Computed values

## AuIn₂Pd (110) (Fm-3m, cubic), d_slab = 9.4 Å
DFT-r2SCAN results
surface energy: 0.57 J/m²

## AuPtSn₄ (101) (P4/mmm, tetragonal), d_slab = 15.2 Å
DFT-PBEsol results
surface energy: 0.56 J/m²

## Al₂GaTi₃ (100) (C2/m, monoclinic), d_slab = 16.9 Å
DFT-r2SCAN results
surface energy: 2.27 J/m²

## CuY₃Zn₂ (110) (P4/mmm, tetragonal), d_slab = 9.8 Å
DFT-PBEsol results
surface energy: 1.17 J/m²

## Pt₅Ti₄Zn (110) (P4/mmm, tetragonal), d_slab = 7.9 Å
DFT-r2SCAN results
surface energy: 2.15 J/m²

## Sn₂SrTe₃ (110) (Pmc2₁, orthorhombic), d_slab = 12.1 Å
r2SCAN+rVV10 results
remark: doubtful: it includes the strain energy of another functional's geometry
surface energy: 0.45 J/m²

## CaGeMg (001) (Pnma, orthorhombic), d_slab = 16.6 Å
r2SCAN+rVV10 results
surface energy: 1.02 J/m²

## Ba₂Nb₂O₇ (110) (C2/m, monoclinic), d_slab = 6.2 Å
DFT-r2SCAN results
surface energy: 0.50 J/m²

## TaNbVW (F-43m), (110) surface, 11.2 Å film
DFT-PBEsol results
surface energy: 2.74 J/m²

## Ni₂PdSn₄ (001) (C2/m, monoclinic), d_slab = 10.1 Å
DFT (LDA) results
remark: doubtful: it includes the strain energy of another functional's geometry
surface energy: 1.31 J/m²

## K₂O₅S₂ (010) (P2₁/m, monoclinic), d_slab = 6.1 Å
DFT (LDA) results
remark: doubtful: it includes the strain energy of another functional's geometry
surface energy: 0.33 J/m²

## C₂Ga₂TaV₃ (11-20) (P3m1, trigonal), d_slab = 5.9 Å
DFT-r2SCAN results
surface energy: 2.71 J/m²

## MgY2Ga2 (P4/mbm), (100) surface, 7.3 Å film
DFT-r2SCAN results
surface energy: 1.44 J/m²

## CsF₆LiZr (11-20) (P312, trigonal), d_slab = 8.2 Å
PET-MAD-S 1.6 (machine-learned potential) results
surface energy: 0.62 J/m²

## AuGaS₂ (11-20) (R-3m, rhombohedral), d_slab = 7.2 Å
optB88-vdW results
remark: doubtful: it includes the strain energy of another functional's geometry
surface energy: 0.33 J/m²

## Z-phase CrNTa (100) (P4/nmm, tetragonal), d_slab = 12.0 Å
DFT-PBEsol results
surface energy: 3.61 J/m²